Computed values

Crystal  Space group  Case  Method  ∫(ρ↑ − ρ↓) dV over the atom's Voronoi cell [electrons]  Site-projected net spin of s character (PAW sphere) [electrons]  d-orbital spin population in the atom's PAW sphere [electrons]
monoclinic HfO2  P21/c  Si on Hf's site next to Ta on Hf's site, charge 0, spin 1/2, about C1 symmetry, nucleus: Ta with 7 O at 1.97 to 2.24 Å, part of the defect, 4.0 Å from the atom with the most spin  HSE06  0.013  0.002  0.014